{"formula": "GeNb₃Ta₂", "sg": "R-3m", "xc": "PBEsol", "volume [Å³ per atom]": 17.4}
{"formula": "SrPdH4", "sg": "Immm", "xc": "r²SCAN+rVV10", "formation energy [eV per atom]": -0.46}